DFT results

Compound  Case  Functional  Remark  Core-level Zr 3d5/2 binding energy (from the vacuum level of the adsorbate-free surface, calibrated to one measured line) [eV]
hydroxylated monoclinic ZrO2(-111), with 4.5 bridging OH per nm²  surface Zr atom (bonded to 6 O, and to S of the adsorbate; 1.6 Å below the adsorbate-free surface's top heavy atom) beside intact adsorbed PhSH, coverage 0.75 per nm²  PBEsol ΔSCF on r2SCAN+rVV10 geometries  its lab check passed, but had no case like this; its calibration, in a metal, may not carry over; at best metastable, as a reacted form is lower; less sure for a transition metal in a compound  185.50